{"compound": "Si10TaW4", "space_group": "I4/mmm, No. 139", "method": "r2SCAN meta-GGA", "DOS at EF with SOC [per eV per atom]": 0.14, "spin-orbit-corrected cohesive energy E_coh [eV/atom]": 5.93}